According to r2SCAN+rVV10, perovskite-structured SrSnO3 ((111) film at 0% biaxial strain, space group Pnma, pseudocubic axes a ≤ b ≤ c) (remark: this method missed its lab check; r2SCAN+rVV10 missed a lab check of how strain shifts anatase's soft mode) has an a-axis soft-mode frequency of 149 1/cm, a frequency of the soft mode polarized along b of 151 1/cm, a polar soft-mode frequency ωSM along c of 151 1/cm, an a-axis soft-mode contribution normalized to the a-axis ionic dielectric constant of 0.30, a soft-mode fraction of the ionic dielectric tensor component ε_ion,bb of 0.15 and a soft-mode dielectric strength normalised to the sum over all polar phonons (E ∥ c) of 0.15.